r2SCAN+D3(BJ)-ATM run on orthorhombic Mg2TaN3 (1 0 0) (#36), film thickness 15.2 Å finished: specific surface energy = 1.5 J m⁻²
r²SCAN run on tetragonal Rh2Pt (1 0 0) (#139), film thickness 8.1 Å finished: specific surface energy = 2.5 J m⁻²